Calculated properties

| compound | case | method | remark | charge state with minimum formation energy at the Si0.5Ge0.5 VBM [e] | most stable defect charge when the Fermi energy is at the bottom of the Si0.5Ge0.5 conduction band [e] |
|---|---|---|---|---|---|
| near-interface Si vacancy, SiO2 on relaxed (001) Si0.5Ge0.5 | at a depth of 3.3 Å in the Si0.5Ge0.5 from interface 2, with 2 Ge + 2 Si as nearest neighbors | HISS | one site in one model; shallow levels aren't counted; a nearby site is lower; a lower state of another sort isn't counted; includes a wider rearrangement of the stack | 0.00 | -2 |